At the RPBE level, interstitial H at the Σ3 (112)[1-10] symmetric tilt grain boundary in CsCl-type RhAl (one solute atom per 0.87 nm²) (remark: not checked against measurements) shows a segregation energy from an interstitial site in bulk RhAl (negative if bound) (most stable site) of -0.93 eV.